First-principles data

WMoRu6 in P-6m2 was studied in PET-OMat-S (machine-learned potential) (remark: without LO-TO splitting), where its highest optical phonon frequency at Γ equals 215 cm^-1.